formula; space group; functional; remark; result; experiment
W2Ni3Si; P6_3/mmc; r²SCAN; the magnetic order is undecided; "largest atomic moment 0.46 μB; magnetisation 0.25 T; size of the spin polarisation at Fermi level 14 %; lead of parallel spins over the best other order 0.0 meV per magnetic atom"; -
Ru2NbO6; Cmmm; r²SCAN; the magnetic order is undecided; "largest atomic moment 0.68 μB; magnetisation 0.00 T; size of the spin polarisation at Fermi level 0.00 %"; -
Mn2Co2Al7; C2/m; r²SCAN; -; "largest atomic moment 2.65 μB; magnetisation 0.00 T; size of the spin polarisation at Fermi level 0.00 %; lead of parallel spins over the best other order -25 meV per magnetic atom"; -
YMn2Si2; I4/mmm; SCAN; -; "largest atomic moment 2.31 μB; magnetisation 0.00 T; size of the spin polarisation at Fermi level 0.00 %; lead of parallel spins over the best other order -29 meV per magnetic atom"; ordered moment = 2.4 μB (for Mn)